Simulation summary

Compound & Symmetry & System & Method & Remark & Result \\
\hline
gaseous MnCp(C2H4)(CO)2 & - & name: dicarbonyl(cyclopentadienyl)(ethylene)manganese & binary-encounter-Bethe (BEB) theory on G0W0 levels//ωB97X-D3(BJ) & not checked against measurements & total electron ionization cross section at 50 eV 25.7 Å²; total electron ionization cross section at 70 eV 27.8 Å²; total electron ionization cross section at 100 eV 27.6 Å²; total electron ionization cross section at 200 eV 22.8 Å²; total electron ionization cross section at 500 eV 13.9 Å²; total electron ionization cross section at 1000 eV 8.54 Å² \\
a bilayer of GaSe-type GaInS2 (S-Ga-In-S from the bottom) on SnSe2 in AbC CaaC stacking & - & sites lettered from the bottom, anions in capitals, strained to a common lattice & DFT (LDA) & not checked against measurements & energy relative to AbC AbbA stacking 74.67 meV per unit cell; vertical separation between the closest atomic planes of neighboring layers 3.697 Å; electrostatic potential of the top vacuum region relative to the bottom one -266.4 mV \\
sapphire (aluminum oxide) & - & Pt on the Al site, μ$_{tot}$(q = -1) = 2 μB, μ$_{tot}$(q = -2) = 1 μB & hybrid DFT (HSE06) & one charge is never the lowest (negative U); such values missed their lab check & photoluminescence linewidth at 0 K for recombination of a valence-band hole with the defect in charge state -2 0.59 eV \\
amorphous InZnO_x (In/Zn = 1/2) & - & O atom (bonded to 2 In and 2 Zn; 4.00 Å from the defect) at interstitial H (charge -1; as a hydroxyl; nearest metals Zn at 2.3 Å, Zn at 2.5 Å, In at 2.6 Å, In at 2.6 Å and In at 2.8 Å) & DFT (r2SCAN) & not checked against measurements; a learned potential made the glass; it may ionize in a larger cell; metals trap two of the electrons, and in HSE06 such forms are almost never as stable as charge +1; includes a lasting rearrangement of the glass; without the cell's charged background, about 0.2 eV higher per unit of positive charge; with the core hole its sign may differ & O 1s binding energy shift without final-state effects, relative to the O average in the defect-free film 0.11 eV; initial-state O 1s core-level binding energy shift relative to the same atom in the defect-free structure 0.27 eV \\
Ti(CH3)2Cp2 adsorbed on Si-terminated C54-TiSi2(111) precovered with 13.2 H per nm² & - & 1.82 nm² cell & r²SCAN+rVV10//rev-vdW-DF2 & the same calculation in rev-vdW-DF2 missed its lab check on clean surfaces; the surface itself rearranges; the layer rearranges into a lower form than its reference; the layer has a lower arrangement that the search missed; the search may have missed a lower arrangement of the layer; may include a further rebuilding of the surface & adsorption energy (negative values indicate binding) -0.65 eV; change in E$_{ads}$ with respect to the pristine surface (positive = less strongly bound) 0.05 eV \\
the reaction Si2Cl6* → 2 SiCl3* on Si-terminated NiSi2(111) precovered with 5.2 CO per nm² & - & 1.15 nm² cell & r²SCAN+rVV10//rev-vdW-DF2 & the same calculation in rev-vdW-DF2 missed its lab check on clean surfaces' barriers; only an estimate, as no saddle converged; the clean surface's value is doubtful; it binds differently on the clean surface & transition-state energy relative to that on the clean surface, both referenced to the gas phase -0.17 eV \\
Al/Ru-terminated RuAl(110) with adsorbed RuF5 & - & - & rev-vdW-DF2 & this method missed its lab check & adsorption energy (negative values indicate binding) -5.42 eV; formation energy referenced to solid Ru and gas-phase HF and H$_2$ -1.03 eV \\
oxygen vacancy near the interface of germanium (001) with GeO$_2$ & - & 2.1 Å into the amorphous GeO2 from interface 1, total charge +1, reaction: Ge-H-Ge → Ge-Ge + H on a nearby anion & HISS + transition-state theory with a kT/h prefactor & one path at one site in one model; the products have a lower arrangement; not checked against measurements & log10 k_−1 (k_−1 in s⁻¹, reverse step, ZPE-corrected) at 125 °C -18.4; log10 k_−1 (k_−1 in s⁻¹, reverse step, ZPE-corrected) at 400 °C -5.4 \\
amorphous InGaO_x (In/Ga = 1/2) & - & O atom (bonded to 2 Ga; to 1 In and 2 Ga without the defect; 2.67 Å from the defect) at an O vacancy holding one H (charge -1; as H on metal; the missing O was bonded to 2 In and 1 Ga; nearest metals Ga at 1.6 Å, In at 2.4 Å, In at 2.5 Å, Ga at 3.2 Å and Ga at 3.4 Å) & DFT (r2SCAN) & not checked against measurements; a learned potential made the glass; metals trap two of the electrons, and in HSE06 such forms are almost never as stable as charge +1; includes a lasting rearrangement of the glass; without the cell's charged background, about 0.2 eV higher per unit of positive charge; with the core hole its sign may differ & O 1s binding energy shift without final-state effects, relative to the O average in the defect-free film -0.57 eV; initial-state O 1s core-level binding energy shift relative to the same atom in the defect-free structure -0.92 eV \\
gaseous GaCl2(NEtMe) & - & name: dichloro(ethylmethylamido)gallium & binary-encounter-Bethe (BEB) theory on G0W0 levels//ωB97X-D3(BJ) & not checked against measurements & ⟨σ$_{ion}$ v⟩ for Maxwellian electrons at kT_e = 2 eV 4.2e-16 m³/s; ⟨σ$_{ion}$ v⟩ for Maxwellian electrons at kT_e = 3 eV 3.7e-15 m³/s; ⟨σ$_{ion}$ v⟩ for Maxwellian electrons at kT_e = 5 eV 2.6e-14 m³/s; ⟨σ$_{ion}$ v⟩ for Maxwellian electrons at kT_e = 10 eV 1.4e-13 m³/s \\
diamond cubic silicon & Fd-3m & defect pair of a substitutional Ga impurity and a Ni interstitial, charge 0, spin 1/2, about Cs symmetry, nucleus: Si with 4 Si at 2.34 to 2.36 Å, 4.51 Å from the atom with the most spin, mean of 2 alike & r²SCAN on HSE06 geometries & the isotropic part lacks core polarization & ²⁹Si isotropic hf coupling (A$_{xx}$ + A$_{yy}$ + A$_{zz}$)/3 -14.2 MHz; anisotropic ²⁹Si hyperfine constant b (A∥ = a + 2b) -3.44 MHz \\
4H-silicon carbide & - & defect pair of F on the C site and Ti on the Si site, 4H polytype, charge 0, spin 1/2, on the hexagonal site of Si and the quasi-cubic site of C, about Cs symmetry, nucleus: Ti with 3 C at 1.99 to 2.08 Å and 1 F at 2.02 Å, part of the defect and with the most spin & r²SCAN on HSE06 geometries & transition-metal guests' couplings missed their lab check; much of the isotropic part may be the PAW potential's error; the orbital term is left out, and may be large; in a test radical the isotropic part was over 25% off the all-electron value & isotropic hyperfine parameter a for ⁴⁷Ti -0.93 MHz \\
amorphous InGaO_x (In/Ga = 3/1) & - & In atom (with a share of the trapped electrons; neighbours O at 2.14, 2.31, 2.31 and 2.45 Å; nearest metal In at 2.91 Å; 4.28 Å from the defect) at interstitial H (charge -1; as a hydroxyl; nearest metals Ga at 2.7 Å, Ga at 2.7 Å, In at 2.8 Å, In at 2.8 Å and Ga at 3.2 Å) & HSE06 on r²SCAN geometries & such values missed their lab check, which had only other elements; a learned potential made the glass; metals trap two of the electrons, and in HSE06 such forms are almost never as stable as charge +1; includes a lasting rearrangement of the glass; the sign means little, as η is near 1 & QCC C_Q for In-115 -351 MHz; electric-field-gradient (EFG) asymmetry η 0.98 \\
the gas-phase insertion TiCpCl3 + SiF2 → Ti(SiClF2)CpCl2 & - & - & PW6B95-D3(BJ)//ωB97X-D3(BJ) & the same calculation in ωB97M-V missed its lab check on activation energies & ΔH‡ (298 K, singlet path, vs. separated reactants) -8.7 kJ/mol \\
reaction NiCp(NO)* → Ni(cyclo[CCHCHCHCH])(NO)* + H* on Ni-terminated δ-Ni2Si(100) (axes b < a < c) precovered with 5.7 CH3 per nm² & - & slab area 1.05 × 10⁻¹⁴ cm² per cell & optB88-vdW//rev-vdW-DF2 & the same calculation in rev-vdW-DF2 missed its lab check on clean surfaces' barriers; the layer rearranges into a higher form than its reference, and a lower one may exist; it binds differently on the clean surface & transition-state energy relative to that on the clean surface, both referenced to the gas phase 1.41 eV \\
wurtzite aluminum nitride & P6$_3$mc & defect pair of Li on the Al site and Ti on the Al site, charge +1, spin 1, about C1 symmetry, nucleus: Li with 4 N at 1.91 to 2.28 Å, part of the defect, 2.16 Å from the atom with the most spin & hybrid DFT (HSE06) & the ground state is unsure & local p-channel spin population (PAW-sphere projection) 0.008 electrons \\
gas-phase ligand-exchange reaction Al(CH$_3$)$_2$Cl + SiCl(CH$_3$)$_3$ → Al(CH$_3$)Cl$_2$ + Si(CH$_3$)$_4$ & - & - & transition-state theory with Eckart tunneling on ωB97M-V//ωB97X-D3(BJ) & not checked against measurements & log10 k$_{HPL}$ at 100 °C (k in cm³/molecule/s) -27.6; log10 k$_{HPL}$ at 200 °C (k in cm³/molecule/s) -25.1; log10 k$_{HPL}$ at 300 °C (k in cm³/molecule/s) -23.4; log10 k$_{HPL}$ at 400 °C (k in cm³/molecule/s) -22.2 \\
parallel bilayer of WSi2N4 in AbBcBbA AbBcBbA stacking & - & strain: +4% biaxial, stacking order: bottom → top, anions: uppercase & rev-vdW-DF2 & not checked against measurements & total energy relative to AbBcBbA BcCaCcB stacking 73.84 meV per unit cell; vertical separation between the closest atomic planes of neighboring layers 3.565 Å \\
BPSG (Si$_{28}$B$_6$P$_4$O$_{75}$ model, Si:B:P = 14:3:2) & - & reaction B-O + H2S → B-SH + H-O of one molecule with one B-O bond, for one 1.38 Å bond taken as typical, with O (linking 1 B and 1 P at 142°) displaced from the attacked B (3-fold coordinated by O) & r²SCAN+rVV10 & barely checked against measurements; the glass is a bond-switching model; probably about 0.2 eV too low, to judge by coupled cluster on molecules & transition-state energy relative to the gas-phase molecule and pristine glass 1.78 eV; E$_a$ (from the molecule's lowest state next to the bond) 1.93 eV \\
gas-phase proton-transfer reaction RhF$_5$I + HI → RhF$_4$I$_2$ + HF & - & - & ωB97X-D3(BJ) & - & length of the reacting H–I bond in the second reactant 1.61 Å; Mayer bond order (MBO) of the reactive H–I bond in the second reactant 0.99 \\
H$_3$O⁺-promoted hydrolysis of the Si–O bond in the Sn silicate model cluster SiF$_3$-OSn(OH)$_3$ in water & - & with 3 extra explicit water molecules and 1 M etchant, via an associative route & LC-ωPBE-D3(BJ)/SMD//B3LYP-D4 & this method missed its lab check; the change with temperature is unreliable; a structure keeps a stray imaginary mode; the metal has fewer neighbors than in many solids, so may react far more easily than its film; the metal may hold too few waters; forms with a further bridge, which can be much lower, were left out & log10 of the pseudo-first-order Eyring rate constant per bond in s⁻¹ at 80 °C and 1 mol/L etchant 7.2; log10 of the pseudo-first-order Eyring rate constant per bond in s⁻¹ at 160 °C and 1 mol/L etchant 7.8 \\
zinc-blende GeSi & F-43m & Ca on Ge's site & G0W0@r²SCAN + r²SCAN relaxation energies & not converged with the cell's size; a charge may not be stable; not checked against measurements & (0/-1) level relative to the valence band maximum 0.49 eV \\
V at the Ru(0001)/TiN(111) coincidence interface with Ti-terminated TiN & - & A = 1.01 nm² per solute, coincidence lattice of 16:13 surface meshes, azimuthal rotation 13.9°, TiN strained by 0.3% and 0.3% & DFT (PBEsol) & the same calculation in r2SCAN missed its lab check; an idealized interface, with no sites tried inside the TiN; the conductor would break within itself first & change in ideal work of separation per segregant atom, Rice-Wang thermodynamic model, segregant on the Ru fracture surface (negative if embrittling) -0.40 eV \\
m-zirconium dioxide & - & defect pair of Cl on the O site and Ga on the Zr site, charge +1, spin 1/2, on the O site with 3 Zr at a mean 2.09 Å, about C1 symmetry, nucleus: O with 1 Ga at 2.07 Å and 3 Zr at 2.26 to 2.30 Å, 2.63 Å from the atom with the most spin & hybrid DFT (HSE06) & this charge is never the stable one & isotropic hyperfine parameter a for ¹⁷O -1.56 MHz; A$_{dip}$(¹⁷O) (A∥ = A$_{iso}$ + 2A_dip) -3.72 MHz; eQV_zz/h at the ¹⁷O nucleus -2.42 MHz; EFG asymmetry (V$_{xx}$ − V$_{yy}$)/V$_{zz}$ 0.28; Voronoi spin population of the atom 0.019 electrons; local p-channel spin population (PAW-sphere projection) 0.018 electrons \\
interfacial Ti in the Ir(111)/N-TaN(0001) coincidence interface (N-terminated TaN, WC structure type) & - & lowest-energy interstitial position, area per solute 1.02 nm², commensurate at 16:13 surface cells, twist angle of 13.9°, in-plane strains of 2.7% and 2.7% in TaN & DFT (r2SCAN) & not checked against measurements; an idealized interface, with no sites tried inside the TaN & segregation energy ΔE$_{seg}$ from a bulk Ir substitutional site (negative if bound) -1.13 eV \\
Ti5Si3 & P63/mcm & dissolved Sb, rich limits set by the pure elements or spontaneous vacancies, ignoring other compounds & optB86b-vdW on r²SCAN geometries & the same calculation in r2SCAN missed its lab check; this route is in doubt & activation energy for Ti-vacancy-mediated diffusion at equilibrium under Ti-rich conditions, referenced to the most stable site 8.47 eV; activation energy for Ti-vacancy-mediated diffusion at equilibrium under Si-rich conditions, referenced to the most stable site 4.46 eV \\
amorphous In-Ga-Zn-O (In:Ga:Zn = 5:1:6) & - & In atom (neighbours O at 2.06, 2.06, 2.07 and 2.07 Å; nearest metal Zn at 3.03 Å; 2.27 Å from the defect) at an O vacancy (charge +1; the missing O was bonded to 2 In and 2 Zn; nearest metals Zn at 2.1 Å, In at 2.1 Å, Zn at 2.2 Å, In at 2.3 Å and Ga at 3.7 Å) & LAK on r²SCAN geometries & not checked against measurements; a learned potential made the glass; the structure isn't a minimum in HSE06; it may ionize in a larger cell; the isotropic part lacks core polarization; this form is never the stable one in HSE06 & isotropic hyperfine parameter a for In-115 241 MHz; ¹¹⁵In A-tensor principal value (smallest by absolute value) 229 MHz; A$_{mid}$(¹¹⁵In) (hyperfine principal value of intermediate magnitude) 232 MHz; principal hyperfine parameter A$_{ii}$ of ¹¹⁵In (largest in magnitude) 261 MHz \\
MeCpRh(CHD)/O$_2$/H$_2$ thermal ALD of Rh on Rh(211) & - & doses: 10 Pa for 2 s then 100 Pa for 10 s then 100 Pa for 10 s, with 5 s purges, chd: 1,3-cyclohexadiene & a mean-field microkinetic model on RPBE//rev-vdW-DF2 (worse than guessing on published processes) & this model missed its lab check; every site acts as a step edge in the model; the precursor already loosens a ligand as it lands; the model has no sink for the precursor's carbon, so any that stays limits growth; unlimited, CVD-like growth from an endless supply of gas & net number of Rh atoms deposited per unit area per cycle at 200 °C 0.30 atoms/nm² \\
orthorhombic antipolar ZrO$_2$ (space group No. 61, Pbca) containing lanthanum on 6.25% and vanadium on 6.25% of its cation sites & - & stress-free, Zr$_{28}$La$_2$V$_2$O$_{64}$ SQS supercell, one configuration & DFT (LDA) & not checked against measurements & shortest pseudocubic lattice parameter 5.008 Å; length of the middle pseudocubic axis 5.051 Å; pseudocubic long-axis length 5.214 Å \\
tungsten diselenide & - & W knock-on, 2H stacking, CN = 6 (Se), 150-atom cell, 0 K, cell parameters from r2SCAN+rVV10, launched in the [-0.32 1 -0.68 -0.47] direction, 16° off the nearest bond, miss distance 0.7 Å from the Se atom 2.4 Å in front, one MD trajectory, 29.7 eV PKA & r²SCAN molecular dynamics & - & kinetic energy of the primary knock-on atom at 1062.24 fs 0.21 eV; kinetic energy of the primary knock-on atom at 1587.24 fs 0.06 eV \\
(110) surface of α-PdCl$_2$ & - & reaction Pd* + 2 Cl* + 2 Hacac(g) → Pd vacancy + Pd(acac)2(g) + 2 HCl(g) at a top Pd atom (originally bonded to 4 Cl), periodic surface cell, 1.55 nm² in area & r²SCAN+rVV10 & this method missed its lab check on which materials etch & ΔE$_{rxn}$ per atom removed (overall reaction) 3.82 eV \\
Al(CH3)2 adsorbed on Al/Rh-terminated RhAl(110) precovered with 5.9 Cl per nm² & - & 1.01 nm² cell & r²SCAN+rVV10//rev-vdW-DF2 & the same calculation in rev-vdW-DF2 missed its lab check on clean surfaces & formation energy referenced to solid Al and gas-phase CH$_4$ and H$_2$ -0.30 eV; change in E$_{ads}$ with respect to the pristine surface (positive = less strongly bound) -0.08 eV \\